Computed values

formula  symmetry  case  theory  longest distance from P to its first shell of neighbours [Å]  mean transverse strain [%]
TaNb3P4  C2  -2% uniaxial strain along [100]  DFT-PBEsol  2.531  0.514